First-principles data

Q: What does HSE give for a nearest-neighbor Hf(Al)–V(Al) pair in w-AlN (charge +1, spin 3/2, about Cs symmetry, nucleus: N with 3 Al at 1.87 to 1.89 Å, with the most spin, mean of 2 alike) (remark: the ground state is unsure)?
A: The integrated p spin density inside the atomic PAW sphere is 0.521 electrons.